DFT results

r2SCAN gives rhombohedral NdRhH6 (R-3m) an average QTAIM charge of Nd of 2.05 e, an average QTAIM charge of Rh of 0.03 e and an average QTAIM charge of H of -0.35 e.